First-principles data

low-density a-InGaZnO$_4$ (ρ = 5.24 g/cm³), Zn atom (with a share of the trapped electrons; neighbours O at 2.01, 2.18 and 2.45 Å; nearest metal Ga at 2.50 Å; 1.44 Å from the defect) at an O vacancy (charge 0; the missing O was bonded to 2 Ga and 1 Zn; nearest metals Zn at 1.4 Å, Ga at 1.7 Å, Ga at 2.8 Å, Ga at 3.6 Å and In at 3.7 Å) by LAK ΔSCF on r2SCAN geometries (remark: not checked against measurements; a learned potential made the glass) → ΔE$_B$(Zn 2p) with respect to the pristine-film Zn average 0.72 eV